* Co3Pd (space group I4/mmm): r2SCAN meta-GGA electronic DOS at the Fermi energy 0.62 per eV per atom